Compound, Case, Theory, Remark, "Segregation energy at the most stable site, relative to the most stable site in bulk Mo (negative = bound) [eV]"
chlorine at the Σ11 [1-10](113) symmetrical tilt grain boundary in body-centered cubic molybdenum, solute concentration per unit boundary area: 1.01 nm⁻², PBEsol, the same calculation in r2SCAN missed its lab check, -2.28